Crystal	Symmetry	System	Theory	Result
Ga3Au6Nb2Ta	Cmmm, orthorhombic	-	DFT (PBEsol)	electronic DOS in a window of about ±0.4 eV centered on the Fermi energy 0.512 states/eV per atom; maximum zone-centre vibrational frequency of the computational cell 199.2 cm^-1; mixing enthalpy with respect to P4/mmm NbAu2Ga and P4/mmm TaAu2Ga -0.923 meV per atom
Ga3Mg6Si2Ge	C2, monoclinic	-2.4% biaxial strain in the (001) plane, other dimensions held	DFT (r2SCAN)	electronic DOS in a window of about ±0.4 eV centered on the Fermi energy 0.172 states/eV per atom; strain energy per atom 12.57 meV per atom; mean biaxial stress (tension positive) -4.606 GPa
gamma′-GaNi3	-	-	DFT (PBEsol)	electronic DOS in a window of about ±0.4 eV centered on the Fermi energy 1.012 states/eV per atom; spin polarization ratio near the Fermi energy -26.87 %; maximum zone-centre vibrational frequency of the computational cell 287.4 cm^-1; largest single-site spin moment (m_max) 0.269 Bohr magnetons
Pd4Ru2Sc3Zr3	I4/mmm, tetragonal	-	hybrid DFT (HSE06)	electronic DOS in a window of about ±0.4 eV centered on the Fermi energy 0.490 states/eV per atom